crystal	symmetry	case	theory	remark	result
silyl-transfer reaction RhH(CO)₄ + SiH₄ → Rh(SiH₃)(CO)₄ + H₂ in the gas phase	-	-	ωB97M-V//ωB97X-D3(BJ)	not checked against measurements	enthalpy of activation at 298 K (singlet pathway, from separated reactants) 224.7 kJ mol⁻¹
gaseous Hf(OiPr)4	-	name: tetraisopropoxohafnium	binary-encounter-Bethe (BEB) theory on Hartree-Fock orbitals with an ωB97M-V threshold	not checked against measurements; Hartree-Fock's electronic state may differ from DFT's	maximum total electron-impact ionization cross section 41.3 Å²; electron impact energy at maximum σ_ion 80 eV
Y-doped wurtzite GaN with Y on 33.3% of cation sites	-	stress-free, one quasi-random Ga32Y16N48 cell, single domain	HSE06	the same calculation in r2SCAN+rVV10 missed its lab check	piezoelectric coefficient d33 16.0 pm/V; piezoelectric coefficient d31 -6.8 pm/V; piezoelectric coefficient d15 -5.1 pm/V; substrate-clamped piezoelectric response d33,f along c 8.62 pm/V
reaction of [Ge(OH)₄] with C₃H₆O₃ in water to give [Ge(C₃H₄O₃)(OH)₂(H₂O)] and H₂O	-	ligand, in any protonation state: L-lactate	ωB97M-V/SMD//B3LYP-D4 with 12 explicit outer waters plus a DLPNO-CCSD(T) correction found without them	not checked against measurements, and ωB97M-V/SMD's mean absolute error on binding constants is 1.8 log units	base-10 logarithm of the equilibrium constant at 25 °C 4.2
bare W(110) surface	-	ordered monolayer of the thiol C12H23F3S (R-SH → RS* + ½ H2, R = 12,12,12-trifluorododecyl), 4.04 molecules per nm², 2 per cell	rev-vdW-DF2	this kind of calculation missed its lab check	monolayer height, measured from the uncoated surface's highest atom to the molecules' highest atom with H omitted 14.7 angstrom
In-Ga-Zn oxide (amorphous, 2:1:1 metal atomic ratio)	-	O atom (bonded to 1 Ga and 2 Zn; 2.59 Å from the defect) at an O vacancy (charge 0; the missing O was bonded to 1 In, 1 Ga and 2 Zn; nearest metals In at 1.5 Å, Ga at 1.8 Å, Zn at 1.8 Å, Zn at 2.8 Å and Ga at 3.7 Å)	LAK on r2SCAN geometries	such values missed their lab check; a learned potential made the glass	C_Q(¹⁷O) 4.35 MHz
gas-phase ion-pair formation e⁻ + W(vinyl)Cl5 → W(vinyl)Cl4⁺ + Cl⁻ + e⁻	-	-	ωB97M-V//ωB97X-D3(BJ)	not checked against measurements	thermodynamic energy threshold E_thr at 0 K 6.44 eV
PH₂ on Si-terminated MnP-type RhSi(011), axes b < a < c	-	-	RPBE//rev-vdW-DF2	the same calculation in rev-vdW-DF2 missed its lab check	formation energy with PH₃(g) and H₂(g) as reference states -0.58 eV
a shorted capacitor of polar (Pca21) Hf0.5Zr0.5O2 (001) between Ti-ended TiC(111) electrodes	-	8 cation planes thick, ordered alloy, rock-salt TiC strained to fit the film, abrupt single-domain model, polarization counted from cubic fluorite	r2SCAN+rVV10	not checked against measurements; the film became distorted at an interface	E⊥ in the film (normal to the film plane, negative if opposing P) -1.5 MV/cm
monoclinic (P21/c) ZrO2 with Ta on 12.5% of the cation sites and compensating vacancies on 3.12% of the cation sites	-	stress-free, one quasi-random Zr27Ta4O64 cell	r2SCAN+rVV10	-	effective coordination number of tantalum 5.9; average bond length of Ta 2.015 angstrom; effective coordination number of zirconium 6.7; average bond length of Zr 2.138 angstrom; effective coordination number of oxygen 3.3; average bond length of O 2.120 angstrom
gaseous TiF2(OH)	-	name: difluoro(hydroxo)titanium	CCSD(T)//ωB97X-D3(BJ)	not checked against measurements; a large triples correction	IE_v 8.96 eV
ZnO	-	Co incorporated on the Zn sublattice, charge +1, spin 2, about Cs symmetry, nucleus: O with 1 Co at 1.86 Å and 3 Zn at 2.02 to 2.06 Å, 1.86 Å from the atom with the most spin	r2SCAN on HSE06 geometries	-	nuclear quadrupole coupling constant of ¹⁷O -0.88 MHz; net spin within the atom's Voronoi cell 0.218 electrons
amorphous Si₃N₄ (4.3 NH₂ and 4.3 NH per nm²) relative to amorphous SiO₂ (4.1 OH per nm²)	-	initial uptake of HfCl4 with no inhibitor, precursor at 10 Pa	transition-state theory on rev-vdW-DF2//r2SCAN+rVV10 (no better than guessing on published processes)	this method missed its lab check on sticking probabilities; first steps on ideal surfaces, not a film's selectivity; one patch of a glass that a learned potential made; the slab has a lower form; this approach missed its lab check on selectivity; uptake on Si3N4 may be too high	base-10 logarithm of the uptake rate on Si₃N₄ normalized to that on SiO₂ at 150 °C 0.1; base-10 logarithm of the uptake rate on Si₃N₄ normalized to that on SiO₂ at 250 °C 0.4; base-10 logarithm of the uptake rate on Si₃N₄ normalized to that on SiO₂ at 350 °C 1.0
the gas-phase reaction InH3 + H2S → InH2(SH) + H2	-	-	transition-state theory on CCSD(T)//PBE0-D3(BJ)	not checked against measurements; the barrier from the reactants' complex may be much higher	log10 of the pseudo-first-order rate constant in s⁻¹ at 100 Pa of co-reactant and 200 °C -0.7; log10 of the pseudo-first-order rate constant in s⁻¹ at 100 Pa of co-reactant and 300 °C 0.1; log10 of the pseudo-first-order rate constant in s⁻¹ at 100 Pa of co-reactant and 400 °C 0.7
InGaZnO₄ (amorphous)	-	In atom (bonded to 5 O at 2.05 to 2.30 Å), defect-free, quenched sample 4	r²SCAN	such values missed their lab check, which had only other elements; a learned potential made the glass; the sign means little, as η is near 1	QCC C_Q for In-115 241 MHz; electric field gradient asymmetry parameter 0.90
GaN	-	Ag incorporated on the Ga sublattice, charge -2, no free-carrier scattering, 1e20 defects/cm³	r2SCAN + T-matrix and Boltzmann transport	this method missed its lab check on dopants that give free carriers; the defect's scattering is probably a little low	mean inverse phonon lifetime at 1 THz from defect-induced force-constant changes alone 0.14 ns⁻¹; mean inverse phonon lifetime at 1.5 THz from defect-induced force-constant changes alone 0.86 ns⁻¹; mean inverse phonon lifetime at 2 THz from defect-induced force-constant changes alone 5.8 ns⁻¹; mean inverse phonon lifetime at 3 THz from defect-induced force-constant changes alone 99 ns⁻¹; mean inverse phonon lifetime at 4 THz from defect-induced force-constant changes alone 66 ns⁻¹; mean inverse phonon lifetime at 6 THz from defect-induced force-constant changes alone 77 ns⁻¹
SiH₂I₂ on Ru(0001) precovered with 0.25 ML O in hcp sites, (2×2) cell	-	coverage 0.99 per nm², intact	rev-vdW-DF2	not checked against measurements; at best metastable, as a reacted form is lower in r2SCAN+rVV10	adsorption energy (negative if bound) -1.20 eV
the gas-phase dissociation Rh(Me-amd)(C2H4) → Rh(Me-amd) + C2H4	-	Me-amd: N,N'-dimethylacetamidinato	PBE0-D3(BJ)//ωB97X-D3(BJ)	not checked against measurements; a ground state's spin is unsure	BDE at 0 K 2.07 eV
monoclinic HfO2(010) between Mo(110) electrodes with 5.6 more O per nm²	-	O atom (bonded to 4 Hf at 2.12 to 2.40 Å; 2.2 Å from the defect's centre; 4.0 Å into the monoclinic HfO2(010) from the electrode's outer plane) at an O vacancy (1.9 Å into the monoclinic HfO2(010) from the electrode's outer plane) in a stack	PBEsol ΔSCF on r2SCAN geometries	atoms' shifts narrowly missed their lab check; one small model of the interface; the oxide's binding energies are probably too high	O 1s binding energy relative to the Fermi level, calibrated to one measured line 531.42 eV
gas-phase dissociative ionization e⁻ + InCl2(NMe3) → InCl2⁺ + NMe3 + 2 e⁻	-	-	ωB97M-V//ωB97X-D3(BJ)	not checked against measurements	thermodynamic energy threshold E_thr at 0 K 9.25 eV
PtAl	No. 198	unsupported (100) film with a thickness of 0.98 nm, made, 8 atomic layers, both faces Al/Pt-terminated and cut 0.92 Å above the next Al/Pt layer, 300 K, current along the less conductive in-plane <100> axis	PBEsol on rescaled r2SCAN geometries	not checked against measurements	ballistic conductance per width G/W at -0.2 eV relative to the Fermi level 4.75 G₀/nm; ballistic conductance per width G/W at -0.1 eV relative to the Fermi level 5.23 G₀/nm; ballistic conductance per width G/W at +0.1 eV relative to the Fermi level 5.42 G₀/nm; ballistic conductance per width G/W at +0.2 eV relative to the Fermi level 5.10 G₀/nm
Ge	No. 227	Ti_Ge at the (111) CTB, charge 0	r2SCAN (VASP)	-	Bader charge of Ti at the site nearest the fault plane 1.3 e; d_min(Ti–Ge) at the site closest to the fault plane 2.510 angstrom; distance of the Ti atom from its nominal position when occupying the site nearest the fault plane 0.03 angstrom; net atomic charge of Ti from Bader analysis, far from the fault 1.3 e; shortest nearest-neighbour distance d(Ti–Ge) at a site remote from the fault 2.522 angstrom; off-center displacement of Ti far from the fault 0.00 angstrom
polar Pca2₁ phase of Hf₀.₅Zr₀.₅O₂ with 9.38 cat.% Mn and compensating vacancies on 4.69% of O sites	-	stress-free, one quasi-random Zr15Hf14Mn3O61 cell, single domain, axis 1 the long one and 3 along the polarization as counted from fluorite	r²SCAN	not checked against measurements	piezoelectric coefficient e33 -0.94 C/m²; piezoelectric coefficient e31 -0.49 C/m²; piezoelectric coefficient e32 -1.16 C/m²; piezoelectric coefficient e15 0.06 C/m²; piezoelectric coefficient e24 0.77 C/m²
bare Mo(110) surface	-	ordered monolayer of the thiol C18H38S (R-SH → RS* + ½ H2, R = octadecyl), 4.09 molecules per nm², 2 per cell	optB88-vdW on rev-vdW-DF2 geometries	not checked against measurements; noisy by about 0.05 eV	work function Φ of the uncoated substrate 4.85 eV